Calculated properties

* Al3GaN4 (P-43m): r2SCAN energy above hull 20 meV/atom, cohesive energy 5.46 eV/atom, density 4.03 g/cm³
* CrCuSe2 (R3m), neutral point defect V_Cu, copper chemical potential at its upper limit: r2SCAN unrelaxed formation energy -0.14 eV
* Cs2P2Si (Ibam), neutral point defect V_Cs, cesium chemical potential at its upper limit: r2SCAN+rVV10 unrelaxed formation energy 2.17 eV
* AgF (P63/mmc), (0001)-oriented surface, half a plane of F termination above Ag: r2SCAN filled surface states above valence top 0.17 eV, tensile surface stress averaged over directions 0.0 N/m